Calculated properties

At the DFT-r2SCAN level, MoRh in No. 123 (remark: without LO-TO splitting) shows a highest-frequency Γ mode without LO–TO splitting of 190 cm^-1.
According to DFT-PBEsol, MgZrNi2 in No. 123 (remark: without LO-TO splitting) has a highest-frequency Γ mode without LO–TO splitting of 292 cm^-1.